Calculated properties

crystal, system, theory, remark, net areal density of W atoms added per cycle at 200 °C [atoms/nm²]
"W growth on W(110) by thermal ALD, half-cycle A: W(CO)6, half-cycle B: H2O2", "doses: 10 Pa for 2 s then 100 Pa for 10 s, with 5 s purges", a mean-field microkinetic model on r2SCAN+rVV10//rev-vdW-DF2 (worse than guessing on published processes), "this model missed its lab check; the model has no sink for the precursor's carbon, so any that stays limits growth; saturation is unsure, as dense layers rebuild the surface; self-limited growth, with solid W17O47 favoured", 1.0